DFT results

Compound & Theory & Remark & Result \\
\hline
P63/mmc Zr(0001) on P-3m1 Sc2C(0001) & r2SCAN+rVV10 & - & work per unit area to separate the interface into two free surfaces 3.07 J m⁻²; shortest interatomic distance across the interface 3.39 Å; contact potential difference Φ(Zr) − Φ(Sc2C) 0.106 eV \\
P2/c GdTaO4(010) on P-3m1 CaMg2N2(0001) & r2SCAN+rVV10 & - & work per unit area to separate the interface into two free surfaces 0.779 J m⁻²; shortest interatomic distance across the interface 2.01 Å; interface dipole potential step ΔV 0.792 eV \\
In(101) (I4/mmm) on a Xe(111) (Fm-3m) substrate & r2SCAN+rVV10 & this method failed a lab check: work of separation & work per unit area to separate the interface into two free surfaces 0.165 J m⁻² \\
AlGaN2(100) (Pmc21) [wurtzite (11-20)] on a ZnGa2S4(100) (I-4) substrate & r2SCAN+rVV10 & - & work per unit area to separate the interface into two free surfaces 0.495 J m⁻²; shortest interatomic distance across the interface 2.40 Å; interface dipole potential step ΔV 0.529 eV \\